## 1L-WSe$_{2}$, one impact of a neutral 25 eV Kr atom, incident along the normal, aimed at a point 0.1 Å from the highest W atom, on a line that passes 1.84 Å from Se at the top and 1.87 Å from Se at the top, slab at 0 K
r2SCAN molecular dynamics results
remark: not checked against measurements; a longer run might end differently; one trajectory, not a mean
number of target bonds broken and not re-formed: 0.00

## Si(100)-(2×1), with one Cl on each dimer atom, one impact of a neutral 50 eV Ar atom, incident at 55° from the normal, on a line that passes 0.91 Å from Cl 1.9 Å above the top and 1.65 Å from Si 1.2 Å below the top, slab at 0 K
RPBE molecular dynamics results
remark: not checked against measurements; one trajectory, not a mean
number of the slab's bonds left broken between the atoms that remain, after relaxing: 2
number of bonds newly made in the slab between the atoms left, after relaxation: 1